| Formula | Space group | Case | Method | Remark | Result |
|---|---|---|---|---|---|
| magnesium iron fluoride MgFeF4 | C2/c | - | GGA-PBEsol | - | θD^el 396.0 K |
| PtPdSe3S | Cm | - | OFR2 | doubtful: it includes the strain energy of another functional's geometry | mixing energy relative to PtPdS4 and PtPdSe4 in the C2/m structure 3.649 meV atom⁻¹ |
| Cu3Au-type TiPt3 | - | zirconium-for-platinum substitution, 1 out of 24 | r²SCAN | doubtful | DOS near EF (about ±0.4 eV) 0.597 states/eV per atom |
| MgMnVP2O8F2 | P-1 | - | GGA-PBEsol | - | theoretical largest gap near EF 0.587 eV; theoretical occupied-unoccupied gap 0.000 eV |
| K5AuCl4 | C2/m | (100) surface, 12.9 Å film | r²SCAN | - | electron affinity χ 0.61 eV |
| Mg2SSe | I-42d | - | HSE06 | - | theoretical largest gap near EF 3.955 eV; theoretical occupied-unoccupied gap 3.955 eV |
| CaYPt2 | P4/mmm | (110) surface, 4.9 Å film | HISS+SOC | - | DOS near EF (about ±0.2 eV) 0.439 states/eV per atom |
| CaI2 | R-3m | S substituting for I, 1 in 24 | r2SCAN+D3(BJ) | - | length of lattice vector a 4.477 Å; c-axis lattice parameter 21.00 Å; doped-site bond distance d_avg, averaged over the 3 nearest neighbours 2.782 Å; relative change in mean atomic volume -0.574 % |
| indium aluminum antimonide In2Al3Sb5 | Cm | - | r²SCAN | - | length of lattice vector a 7.738 Å; unit-cell edge length b 22.38 Å; c-axis lattice parameter 4.467 Å |
| Hf-Au-Al compound HfAuAl | P63/mmc | - | LDA | - | DOS near EF (about ±0.2 eV) 0.753 states/eV per atom |
| Mg-Ti-Pd compound MgTiPd | P4/nmm | neutral titanium vacancy, supercell of 54 atoms | r²SCAN | - | DOS near EF (about ±0.4 eV) 0.612 states/eV per atom |
| Au3InBi2 | Cmcm | - | optB88-vdW | - | DOS near EF (about ±0.4 eV) 0.367 states/eV per atom |
| Cu-In-Sn compound CuInSn | P4/nmm | - | MACE-MPA-0 (machine-learned potential) | - | G_VRH 15.97 GPa; Young's modulus E in the Hill approximation 43.73 GPa; elastic stiffness coefficient c11 75.54 GPa; elastic stiffness coefficient c12 52.02 GPa; elastic stiffness coefficient c13 41.46 GPa; elastic stiffness coefficient c33 81.30 GPa |
| zinc tantalum oxide ZnTa2O6 | P42/mnm | calcium-for-tantalum substitution, 1 out of 8 | r²SCAN | doubtful: the moment doesn't fit the electron count, so bands are partly filled on this k-mesh | net spin magnetisation per cell 2.342 μ_B; maximum site-projected spin moment 0.428 μ_B |
| Mg-Nb-Pt compound MgNbPt2 | P4/mmm | (110) facet, 10.1 Å thin film | optB88-vdW | - | DOS near EF (about ±0.2 eV) 0.611 states/eV per atom |
| BaAgSbSe3(010) slab | P21/m | 4.2 Å thin film | HLE17 | - | E_vac − E_VBM 5.81 eV |